Formula  System  Functional  Remark  ¹⁷O C_Q [MHz]
amorphous In-Ga oxide (In:Ga = 1:2)  O atom (bonded to 2 In and 1 Ga; 2.52 Å from the defect) at an O vacancy with two H 3.5 and 4.1 Å away (charge 0; as two H on metals; the missing O was bonded to 1 In and 2 Ga; the metals nearest to the vacant site are Ga at 2.0 Å, In at 2.0 Å, Ga at 2.3 Å, In at 3.0 Å and In at 3.5 Å)  HSE06 on r2SCAN geometries  such values missed their lab check; a learned potential made the glass  5.16